Relaxed structures from a DFT study of these cases:
- bulk polar (Pca21) Hf0.5Zr0.5O2; ordered alloy, stress-free
- bulk bcc W; stress-free
- a shorted capacitor of polar (Pca21) Hf0.5Zr0.5O2 (001) between W(110) electrodes; 8 cation planes thick, ordered alloy, bcc W strained to fit the film, abrupt single-domain model

They can include metastable forms, forms that only their symmetry keeps from distorting, and reference structures, such as a clean host or a free molecule. Many lattices were held, and may come from another functional. Learned potentials proposed many of the starting structures, and made any amorphous part.

A periodic stack of film and electrode (21 Hf, 96 O, 55 W and 27 Zr atoms), relaxed in r2SCAN+rVV10 with its third lattice vector free:
199
Lattice="5.2453 0 0 0.0046 15.1053 0 -0.8467 -3.7389 31.7749" pbc="T T T"
Zr 2.527 7.541 0
Hf 5.094 10.026 0.069
O 3.37 0.94 0.645
O 0.751 6.62 0.58
O 3.376 11 0.63
O 0.752 1.559 0.739
O 3.436 5.974 0.758
O 0.807 11.625 0.797
O 1.4 8.988 1.096
O 4.006 13.607 1.132
O 4.001 3.528 1.169
O 1.357 4.039 1.168
O 4.032 8.615 1.189
O 1.368 14.1 1.153
Hf 0.157 7.608 2.448
Zr 2.77 -0.046 2.459
Hf 0.16 2.611 2.478
Zr 2.788 4.928 2.509
Zr 2.754 10.02 2.468
Hf 0.16 12.712 2.483
O 1.923 6.667 3.117
O 4.533 10.996 3.147
O 4.548 0.918 3.174
O 1.927 1.651 3.17
O 4.56 5.943 3.196
O 1.909 11.711 3.195
O 3.864 3.573 3.732
O 1.213 3.987 3.729
O 3.832 8.631 3.696
O 1.182 9.011 3.668
O 3.845 13.668 3.705
O 1.21 14.073 3.717
Hf 5.06 -0.083 5.004
Zr 2.444 2.601 5.029
Hf 5.071 4.942 5.019
Zr 2.45 7.638 4.988
Hf 5.064 9.988 4.978
Zr 2.445 12.687 5.018
O 3.295 5.912 5.648
O 3.299 0.878 5.671
O 0.665 1.625 5.689
O 0.675 6.66 5.67
O 3.308 10.956 5.651
O 0.67 11.695 5.685
O 4.019 8.611 6.232
O 1.375 9.026 6.219
O 4.012 3.572 6.264
O 1.367 3.987 6.26
O 4.017 13.645 6.257
O 1.368 14.064 6.26
Zr 2.785 -0.078 7.547
Hf 0.159 2.616 7.538
Zr 2.782 4.961 7.538
Hf 0.163 7.66 7.509
Zr 2.783 10.002 7.52
Hf 0.168 12.694 7.533
O 4.562 0.9 8.209
O 1.937 1.66 8.172
O 4.565 5.941 8.184
O 1.935 6.699 8.158
O 4.563 10.978 8.192
O 1.938 11.733 8.174
O 3.862 3.58 8.785
O 1.218 3.996 8.783
O 3.863 8.619 8.764
O 1.216 9.036 8.76
O 3.871 13.646 8.794
O 1.225 14.068 8.8
Hf -0.18 4.946 10.044
Zr 2.448 7.649 10.039
Hf -0.176 9.992 10.039
Hf -0.183 -0.094 10.069
Zr 2.444 2.603 10.063
Zr 2.447 12.687 10.076
O 3.283 0.859 10.689
O 0.652 1.642 10.697
O 3.286 5.905 10.673
O 0.659 6.677 10.688
O 3.291 10.941 10.676
O 0.664 11.713 10.716
O 1.358 -1.036 11.343
O 4.007 3.571 11.307
O 1.357 3.994 11.305
O 4.008 8.612 11.294
O 1.369 9.032 11.286
O 4.01 13.635 11.332
Hf 0.163 7.657 12.54
Zr 2.801 -0.068 12.605
Hf 0.164 2.61 12.568
Zr 2.787 4.949 12.567
Zr 2.788 10.004 12.569
Hf 0.183 12.695 12.595
O 1.972 1.703 13.146
O 4.606 0.855 13.19
O 4.571 5.926 13.195
O 1.938 6.702 13.16
O 4.601 10.937 13.185
O 1.978 11.766 13.182
O 3.87 3.562 13.83
O 1.22 4.011 13.836
O 3.879 8.594 13.833
O 1.234 9.03 13.806
O 3.904 -1.48 13.871
O 1.255 -1.019 13.906
Hf -0.185 9.948 15.049
Hf -0.19 -0.085 15.119
Zr 2.403 2.655 15.087
Hf -0.213 4.959 15.076
Zr 2.425 7.591 15.059
Zr 2.449 12.706 15.129
O 3.256 0.878 15.579
O 0.648 1.667 15.599
O 3.232 5.854 15.641
O 3.331 10.949 15.634
O 0.683 11.706 15.64
O 0.621 6.67 15.707
O 1.341 8.939 16.331
O 3.928 -1.383 16.42
O 3.96 3.557 16.386
O 1.262 4.062 16.404
O 3.925 8.648 16.408
O 1.297 -1.088 16.545
Zr 2.748 0.086 17.55
Zr 0.157 2.634 17.59
Zr 0.101 7.713 17.608
Zr 2.691 9.988 17.564
Zr 0.016 12.548 17.556
Zr 2.808 4.786 17.66
O 4.75 0.73 17.942
O 2.133 2.013 17.896
O 0.726 10.673 18.018
O 4.108 6.228 18.117
O 3.302 11.867 18.061
O 1.471 6.3 18.509
W -0.365 0.717 19.996
W 2.12 2.226 19.992
W 0.711 10.393 20.017
W 3.175 11.83 20.069
W 4.438 3.565 20.188
W 1.523 4.913 20.186
W 4.05 6.313 20.155
W 1.319 7.68 20.177
W 3.636 9.038 20.203
W 0.243 -1.923 20.33
W 2.576 -0.577 20.308
W 3.54 1.508 22.331
W 0.677 2.842 22.311
W 3.053 4.232 22.338
W -0.235 8.372 22.346
W 2.141 9.742 22.341
W 4.023 -1.253 22.376
W 1.153 0.17 22.355
W 0.213 5.625 22.361
W 2.603 6.981 22.366
W 4.52 11.089 22.36
W 1.652 12.428 22.373
W 2.58 -0.566 24.536
W -0.28 0.819 24.536
W 0.216 -1.949 24.552
W 2.108 2.194 24.55
W 4.501 3.551 24.553
W 1.648 4.91 24.554
W 4.041 6.296 24.567
W 1.18 7.673 24.57
W 3.556 9.037 24.568
W 0.696 10.398 24.562
W 3.09 11.775 24.562
W 1.615 -2.647 26.744
W 4.031 -1.26 26.736
W 1.163 0.11 26.728
W 3.53 1.497 26.755
W 0.679 2.875 26.781
W 3.07 4.203 26.802
W 0.206 5.584 26.76
W 2.586 6.962 26.766
W -0.259 8.381 26.806
W 2.12 9.732 26.8
W 4.491 11.098 26.8
W 2.551 -0.662 28.807
W -0.209 0.844 28.827
W 1.255 7.61 28.838
W 3.021 -3.229 28.897
W 4.086 6.311 28.897
W 0.109 -1.961 29.003
W 2.126 2.08 29.02
W 4.414 3.402 29.031
W 1.6 4.787 28.996
W 0.672 10.521 29.002
W 3.544 8.94 29.052
O 0.493 6.244 30.251
O 3.327 4.997 30.362
O 2.493 10.468 30.357
O -0.163 -0.383 30.512
O 2.438 0.5 30.537
O -0.28 9.642 30.606
Zr 1.555 -1.123 31.717
Hf 4.186 1.174 31.699
Zr 1.57 8.929 31.707
Hf 4.21 11.312 31.741

A periodic stack of film and electrode (21 Hf, 96 O, 55 W and 27 Zr atoms), relaxed in r2SCAN+rVV10 with its third lattice vector free:
199
Lattice="5.2453 0 0 0.0046 15.1053 0 -1.7824 1.8112 31.7773" pbc="T T T"
Zr 2.542 2.503 -0.001
Zr 5.103 4.989 0.055
O 0.763 1.587 0.578
O 3.372 5.954 0.633
O 3.369 10.993 0.649
O 0.766 11.625 0.745
O 3.431 0.93 0.758
O 0.819 6.581 0.802
O 1.424 3.937 1.11
O 4.009 8.548 1.139
O 4.041 3.564 1.19
O 1.385 9.044 1.164
O 4.007 13.578 1.171
O 1.378 14.093 1.174
Hf 0.172 2.566 2.449
Zr 2.764 4.973 2.472
Hf 0.171 7.668 2.488
Zr 2.784 10.011 2.464
Hf 0.174 12.676 2.481
Zr 2.803 14.987 2.509
O 1.932 1.619 3.126
O 4.57 0.9 3.197
O 4.543 5.953 3.153
O 1.916 6.663 3.205
O 4.562 10.98 3.177
O 1.938 11.709 3.178
O 3.843 3.586 3.7
O 1.193 3.965 3.676
O 3.855 8.624 3.713
O 1.22 9.028 3.725
O 3.879 13.635 3.737
O 1.228 14.048 3.733
Zr 2.46 2.594 4.991
Hf -0.171 4.945 4.982
Zr 2.454 7.641 5.023
Hf -0.171 9.979 5.008
Zr 2.458 12.661 5.03
Hf -0.159 15.005 5.02
O 3.308 0.87 5.656
O 0.687 1.614 5.68
O 3.319 5.914 5.66
O 0.681 6.648 5.695
O 3.315 10.941 5.678
O 0.68 11.684 5.697
O 4.03 3.568 6.237
O 1.386 3.981 6.226
O 4.028 8.602 6.263
O 1.378 9.018 6.266
O 4.027 13.635 6.267
O 1.382 14.047 6.264
Hf 0.173 2.616 7.514
Zr 2.792 4.957 7.524
Hf 0.176 7.649 7.538
Hf 0.172 12.676 7.541
Zr 2.796 15.022 7.539
Zr 2.798 9.982 7.551
O 4.573 0.899 8.194
O 1.943 1.653 8.167
O 4.57 5.935 8.203
O 1.946 6.686 8.183
O 4.573 10.962 8.218
O 1.949 11.719 8.178
O 3.871 3.575 8.77
O 1.224 3.991 8.768
O 3.877 8.602 8.8
O 1.232 9.022 8.806
O 3.873 13.642 8.788
O 1.231 14.055 8.787
Zr 2.457 2.604 10.044
Hf -0.169 4.947 10.045
Hf -0.167 15.006 10.047
Zr 2.454 7.64 10.081
Hf -0.172 9.965 10.073
Zr 2.459 12.661 10.065
O 3.297 0.862 10.683
O 0.67 1.629 10.697
O 3.298 5.894 10.686
O 0.671 6.667 10.724
O 3.297 10.92 10.7
O 0.666 11.7 10.703
O 4.016 3.566 11.302
O 1.377 3.985 11.295
O 4.017 8.588 11.339
O 4.022 13.631 11.309
O 1.373 14.051 11.308
O 1.37 9.022 11.351
Hf 0.173 2.609 12.543
Zr 2.796 4.959 12.578
Hf 0.189 7.648 12.601
Zr 2.813 9.986 12.613
Hf 0.177 12.665 12.567
Zr 2.801 15.008 12.57
O -0.661 0.877 13.201
O 1.946 1.654 13.173
O -0.634 5.885 13.187
O 1.982 6.718 13.19
O -0.626 10.911 13.196
O 1.98 11.756 13.156
O 3.889 3.542 13.843
O 1.241 3.979 13.819
O 3.883 13.616 13.831
O 1.233 14.064 13.838
O 3.912 8.573 13.878
O 1.265 9.037 13.916
Zr 2.442 2.545 15.063
Hf -0.181 4.905 15.055
Zr 2.455 7.652 15.135
Hf -0.18 9.975 15.123
Zr 2.417 12.704 15.088
Hf -0.198 15.005 15.073
O 3.306 5.876 15.61
O 0.655 6.68 15.641
O 3.255 10.921 15.569
O 0.65 11.731 15.615
O 3.244 15.901 15.628
O 0.631 1.615 15.728
O 1.347 3.884 16.345
O 3.947 3.592 16.425
O 3.946 8.673 16.422
O 3.984 13.596 16.383
O 1.276 14.114 16.408
O 1.307 8.96 16.564
Hf 0.027 7.516 17.54
Hf 0.131 2.628 17.561
Zr 2.699 4.94 17.582
Zr 2.765 10.144 17.561
Hf 0.182 12.697 17.575
Zr 2.836 14.838 17.658
O -0.491 10.816 17.926
O 2.134 12.071 17.883
O 0.767 5.683 18.006
O 3.347 6.819 18.035
O 4.125 1.183 18.088
O 1.489 1.265 18.483
W 0.727 5.367 20.011
W 3.208 6.827 20.05
W -0.338 10.803 19.988
W 2.139 12.293 19.983
W 4.069 1.295 20.145
W 1.33 2.676 20.142
W 3.661 4.027 20.184
W -0.784 13.641 20.164
W 1.54 14.993 20.16
W 0.266 8.163 20.323
W 2.604 9.504 20.311
W 2.618 1.963 22.333
W -0.214 3.356 22.332
W 2.16 4.733 22.315
W 3.573 11.587 22.32
W 0.703 12.916 22.291
W 3.071 14.31 22.313
W 0.231 15.716 22.318
W -0.705 6.076 22.364
W 1.676 7.417 22.373
W -1.194 8.836 22.38
W 1.191 10.246 22.366
W 1.185 2.658 24.538
W 3.57 4.016 24.545
W -0.245 10.896 24.543
W 2.147 12.27 24.537
W -0.715 13.638 24.514
W 1.658 14.998 24.511
W -1.193 16.391 24.524
W 0.725 5.384 24.552
W 3.12 6.765 24.554
W 0.249 8.148 24.573
W 2.616 9.52 24.566
W 2.598 1.961 26.742
W -0.722 6.055 26.746
W 0.698 12.936 26.725
W 3.113 14.318 26.709
W 0.24 15.689 26.709
W -0.249 3.344 26.765
W 2.138 4.677 26.788
W 1.659 7.439 26.765
W -1.185 8.862 26.802
W 1.191 10.213 26.788
W 3.564 11.577 26.781
W 0.334 8.084 28.828
W 1.634 14.914 28.806
W -1.139 16.413 28.809
W 3.16 6.783 28.889
W 2.108 12.35 28.876
W 1.192 2.557 29.006
W 3.479 3.873 29.011
W 0.67 5.251 28.98
W 2.623 9.417 29.048
W -0.246 11.002 28.993
W -0.803 13.63 28.984
O -0.412 6.702 30.231
O 2.398 5.457 30.337
O 1.555 10.953 30.342
O -1.084 15.193 30.496
O 1.491 16.093 30.521
O -1.2 10.127 30.597
Zr 0.646 9.436 31.709
Zr 3.286 11.823 31.734
Zr 0.632 14.485 31.722
Zr 3.266 16.791 31.679
